First-principles data

tetragonal VFeSbO6 in P4_2nm, No. 102
functional: r2SCAN+U
distance to the convex hull: 0.0 meV/atom
calculated density: 5.63 g cm⁻³
formation energy per atom including spin-orbit coupling: -1.952 eV per atom

monoclinic gallium monosulfide (GaS) in C2/m, No. 12
functional: r2SCAN+rVV10
closest Ga–S contact distance: 2.32 Å